Simulation summary

With DFT-r2SCAN, we obtain for Pd2Ni (I4/mmm, no. 139) (spins antiparallel between neighbouring (110) planes) a N(E) within ~0.4 eV of E_F of 1.133 states/eV per atom, a maximum local spin moment of 1.023 μB and an E − E(FM start) of 96.36 meV per Ni atom.
Calculations on PN2Cl5 (P1) with PET-MAD-S 1.6+D3(BJ) (machine-learned potential) yield an incompressibility of 6 GPa.